HCHO(ads) on PhEt/Ru(0001) (PhEt coverage 1.3 nm⁻²), 1.59 nm² cell, PhEt: ethylbenzene; rev-vdW-DF2; closest C(ads)–Ru(surf) contact: 2.27 angstrom; closest O(ads)–Ru(surf) contact: 2.06 angstrom; intramolecular C–H bond length of the adsorbed species: 1.15 angstrom; intramolecular C–O bond length of the adsorbed species: 1.34 angstrom
CH₃C(CH₃)CH₃ adsorbed on RuAl(110) exposing both Al and Ru atoms; rev-vdW-DF2 (remark: some starts fell apart, so it may be short-lived); closest C(ads)–Ru(surf) contact: 2.24 angstrom; closest H(ads)–Ru(surf) contact: 1.79 angstrom; r_max(C–C), adsorbate-internal bonds: 1.53 angstrom; intramolecular C–H bond length of the adsorbed species: 1.25 angstrom